{"formula": "W₅MoN₆", "sg": "P6̄m2, hexagonal", "xc": "DFT-r2SCAN", "density of states within about 0.4 eV of the Fermi level [states/eV per atom]": 0.513}
{"formula": "ZrTi2InC", "sg": "P4/mmm", "xc": "rev-vdW-DF2", "density of states within about 0.2 eV of the Fermi level [states/eV per atom]": 0.808}
{"formula": "Z-phase TaCrN", "sg": "P4/nmm", "case": "+1.5% biaxial strain in the (001) plane, other dimensions held", "xc": "DFT-HSE06", "calculated band gap [eV]": 0.0}
{"formula": "YTiAu2Ge2", "sg": "P3m1", "case": "on the lattice of YScAu2Ge2", "xc": "DFT-HSE06", "calculated band gap [eV]": 0.0}
{"formula": "Cs3TaSe2Po2", "sg": "Fmm2", "xc": "mTASK", "remark": "doubtful", "hole mass (harmonic mean over directions) [m_e]": 1.585}
{"formula": "Y2O2BrI", "sg": "P4mm", "xc": "TPSS", "calculated smallest direct gap [eV]": 3.995}
{"formula": "ordered Mg₀.₅Hg₀.₅Se₀.₇₅Te₀.₂₅", "sg": "P3m1, trigonal", "xc": "vdW-DF3-opt1", "remark": "without LO-TO splitting", "highest zone-center phonon frequency [cm-1]": 304}
{"formula": "ZrCuAl₅", "sg": "P4/mmm, tetragonal", "xc": "DFT-r2SCAN", "density of states within about 0.2 eV of the Fermi level [states/eV per atom]": 0.501}